1. bare Ru(0001) versus α-cristobalite SiO2(101) with 4.9 single silanols per nm², initial uptake of bis(ethylcyclopentadienyl)ruthenium after the inhibitor (dimethylamino)trimethylsilane (100 Pa; a layer with a one-molecule gap in each cell wherever it stays), precursor at 10 Pa: transition-state theory on r2SCAN+rVV10 (no better than guessing on published processes) (remark: this method missed its lab check on sticking probabilities; first steps on ideal surfaces, not a film's selectivity; this approach missed its lab check on selectivity; uptake on Ru(0001) may be too high; uptake on hydroxylated cristobalite is rough) log10 of the uptake rate on Ru(0001) over that on hydroxylated cristobalite (150 °C) 27.2, log10 of the uptake rate on Ru(0001) over that on hydroxylated cristobalite (250 °C) 23.4, log10 of the uptake rate on Ru(0001) over that on hydroxylated cristobalite (350 °C) 20.8